Calculated properties

According to LAK, interstitial fluorine in an amorphous HfO2 stack between TiN(001) electrodes, enriched by 5.2 O per nm² (8.8 Å from the electrode's outer plane at interface 1, in the amorphous HfO2, 8.6×10¹³ per cm²) (remark: one site in one model) has a defect charge state with E_F aligned to the electrode Fermi level of -1 e, a defect-induced gain in Bader electrons of the electrode of -0.32 and a QTAIM atomic charge of F of -0.78 e.

At the HSE06 level, the O vacancy in Mo(110)/m-HfO2(010)/Mo(110) with Δn_O = +5.6 nm⁻² (6.8 Å from the electrode's outer plane at interface 1, in the monoclinic HfO2, at a site bonded to 4 Hf, 9.4×10¹³ per cm²) (remark: one site in one model) shows a defect charge state with E_F aligned to the electrode Fermi level of 0.00 e, a defect-induced gain in Bader electrons of the electrode of 0.00 and a closest Hf-Hf approach across the vacancy of 3.37 Å.

At the HSE06 level, the N_O substitution in the TaN(001)/amorphous HfO2/TaN(001) sandwich containing 4.8 extra O per nm² (9.0 Å from the electrode's outer plane at interface 1, in the amorphous HfO2, at a site bonded to 3 Hf, 8.0×10¹³ per cm²) (remark: one site in one model) shows a defect charge state with E_F aligned to the electrode Fermi level of -1 e, a defect-induced gain in Bader electrons of the electrode of -0.44, a shortest bond length of the N atom, to Hf of 2 Å and a QTAIM atomic charge of N of -1.74 e.

At the r2SCAN level, Al replacing Zr in the TiN(001)/m-ZrO2(010)/TiN(001) stack with 5.5 additional O per square nanometre (5.9 Å from the electrode's outer plane at interface 1, in the monoclinic ZrO2, at a site bonded to 7 O, 9.2×10¹³ per cm²) (remark: one site in one model) shows a defect charge state with E_F aligned to the electrode Fermi level of -1 e, a defect-induced gain in Bader electrons of the electrode of -0.37, a QTAIM atomic charge of Al of 2.60 e and a shortest bond length of the Al atom, to O of 1.89 Å.